First-principles data

At the HSE level, Pt3Se4S4 in R3, rhombohedral (remark: doubtful: the cell and its end members may not have kept one structure) shows an enthalpy of mixing ΔH_mix from the R-3 end members Pt3Se8 and Pt3S8 of 24.42 meV/atom.